Simulation summary

* La2Co17 in R-3m, transition: Curie: PBE force theorem, Monte Carlo magnetic ordering temperature TC (force theorem) 1183 K
* Co6Zn in R-3, transition: Curie: LDA force theorem, Monte Carlo magnetic ordering temperature TC (force theorem) 917 K
* CsCoFeO4 in P6_3, transition: Curie: LDA force theorem, Monte Carlo magnetic ordering temperature TC (force theorem) 1826 K
* Hf2MnFe3 in P63/mmc, transition: Curie: PBE force theorem, Monte Carlo magnetic ordering temperature TC (force theorem) 654 K
* TiFe4Co5 in P4/m, transition: Curie: PBE force theorem, Monte Carlo magnetic ordering temperature TC (force theorem) 1443 K
* MnPtBe2 in Fm-3m, transition: Curie: PBE force theorem, Monte Carlo magnetic ordering temperature TC (force theorem) 463 K
* VMnNi2Sb2 in I-42d, transition: Curie: PBE force theorem, Monte Carlo magnetic ordering temperature TC (force theorem) 489 K
* Ni11Zn in C2/m, transition: Curie: PBE force theorem, Monte Carlo magnetic ordering temperature TC (force theorem) 283 K
* Fe7Sn in Im-3m, transition: Curie: LDA force theorem, Monte Carlo magnetic ordering temperature TC (force theorem) 1171 K
* MgNi11 in P-3m1, transition: Curie: PBE force theorem, Monte Carlo magnetic ordering temperature TC (force theorem) 289 K
* B2 FeCo in Pm-3m, transition: Curie: PBE force theorem, Monte Carlo magnetic ordering temperature TC (force theorem) 1762 K; vs observed: Curie temperature 986 °C (wairauite)
* LaMnNi4 in Cmmm, transition: Curie: PBE force theorem, Monte Carlo magnetic ordering temperature TC (force theorem) 339 K